DFT results

Task: estimate the r2SCAN+rVV10 result for Bi<sub>2</sub>InSbSTe<sub>5</sub> (Pm) (remark: doubtful: it includes the strain energy of another functional's geometry).
Answer: mixing enthalpy with respect to P2/m Bi<sub>2</sub>Sb<sub>2</sub>STe<sub>5</sub> and P2/m Bi<sub>2</sub>In<sub>2</sub>STe<sub>5</sub> -10.61 meV atom⁻¹